Calculated properties

monoclinic Cs3RbPd2Se4 [#5] was studied in GGA-PBEsol, where its hole conductivity effective mass (directional harmonic mean) equals 1.096 m_e, its G_Hill equals 11.73 GPa, its polycrystalline Young's modulus (Hill) equals 31.00 GPa, its highest zone-center phonon frequency of the computed cell equals 233.3 cm⁻¹, its ν (Hill average) equals 0.322 and its longitudinal acoustic velocity (polycrystalline average) equals 2.847 km/s. Within mBEEF, tetragonal Nb4Co4Ga2BiSb [#82] is found to have a heat of formation of -0.4 eV/atom.